DFT results

compound, symmetry, case, method, remark, result
tetragonal CuPd2Zr, I4/mmm, -, PET-MAD-S 1.6 (machine-learned potential), -, lowest zone-center optical phonon frequency (negative if imaginary) 132.4 cm⁻¹
orthorhombic Na2CsH2F(010) slab, Immm, 11.5 Å thick film, PBEsol+D3, doubtful: it includes the strain energy of another functional's geometry, surface energy γ 0.37 J/m²
tetragonal TaBa2O4, I4/mmm, -, DFT-r2SCAN, -, mean atomic volume 16.0 Å³ per atom
tetragonal HfLa4As5(100) slab, I4, 18.8 Å thick film, DFT-HSE06, doubtful, density of states within about 0.2 eV of the Fermi energy 0.242 states/eV per atom
rhombohedral SnSi3CGe3, R3m, -, DFT-r2SCAN, -, formation energy per atom 0.19 eV/atom
cubic La3Sb(111) slab, Pm-3m, 8.5 Å thick film, HISS, -, density of states within about 0.2 eV of the Fermi energy 1.123 states/eV per atom
orthorhombic Ga2Zn2Ag7, Imm2, -, PET-OMAD-S (machine-learned potential), doubtful: it relaxed to a cell whose proportions differ from the given one's by over 8%, compression modulus 98 GPa
tetragonal Sn4Cu3AgNi8, P4/mmm, "As substituting for Sn (next to 4 Ag, 2 Cu and 8 Ni), 1/8 substitution", DFT-PBEsol, -, density of states within about 0.4 eV of the Fermi energy 0.571 states/eV per atom
CoIr4Ru4, -, "film, in (100) orientation,, ~8 Å thick, indexed on the ordered crystal's axes", PBEsol+DMFT, -, largest paramagnetic-state d-shell local moment at long times 0.493 μ_B; max. d-shell μ_inst 1.651 μ_B; quasiparticle mass renormalization 1.236
NiAs-type titanium monoselenide, P63/mmc, "Mo substituting for Ti, 1/18 substitution", DFT-HSE06, -, substitution energy E_sub 2.26 eV
monoclinic Mo6TaTi2, C2/m, "neutral vacant Ti site, relative to the pure elements, supercell of 27 atoms", PET-OMat-S (machine-learned potential), -, E_form 3.01 eV
orthorhombic Na4ZnMgSi2Se8, Amm2, -, DFT-r2SCAN, -, "energy of mixing ΔE_mix (reference states: MgNa2SiSe4 and ZnNa2SiSe4, both in space group I-42m) 1.968 meV per atom"